Simulation summary

Within r2SCAN+rVV10, L12 LaSn3 [Pm-3m] is found to have a net magnetic moment μ of 0.00 μB/atom.

SrMnVO5 [Pbam] was studied in r²SCAN, where its net magnetic moment μ equals 0.00 μB/atom.

Within r2SCAN+U+rVV10, Be2Ni3O8 [R-3m] is found to have a net magnetic moment μ of 0.00 μB/atom.

K2NpO4 [I4/mmm] was studied in r2SCAN+U, where its net magnetic moment μ equals 0.00 μB/atom.